Simulation summary

At the r²SCAN ΔSCF on r²SCAN+rVV10 geometries level, a C atom (bonded to H, 2 C and Hf; one of 5 alike) of intact adsorbed HfCp(NMe2)3 on non-crystalline SiO₂ carrying 4.1 fluorine atoms per nm² of surface (0.69 nm⁻² coverage) (remark: its lab check passed, but had no case like this; one small patch, and a learned potential made the glass; the surface is metastable, as it has a lower form) shows a binding energy Eb of the carbon 1s level with respect to the vacuum level of the surface without adsorbates (calibrated to one measured line) of 290.43 eV. According to r²SCAN-D4//ωB97X-D3(BJ), the reaction YCl₂(NiPr₂)(g) + e⁻ → YCl(NiPr₂)⁻(g, rearranged) + Cl(g) (remark: not checked against measurements) has a thermodynamic threshold (T = 0 K) of 4.70 eV.